PBEsol run on CuSiP2 (P-4m2) finished: DOS near EF (about ±0.2 eV) = 0.330 states/eV per atom, mean Fermi velocity ⟨vF⟩ = 5.038 10⁵ m/s, shear modulus (VRH average) = 41.08 GPa, E_VRH = 109.0 GPa, stiffness matrix element C11 = 142.7 GPa, stiffness matrix element C12 = 74.65 GPa